{"formula": "cubic Ir2Si (110) surface", "sg": "Fm-3m", "case": "film thickness 11.9 Å", "xc": "r²SCAN", "work function [eV]": 5.1}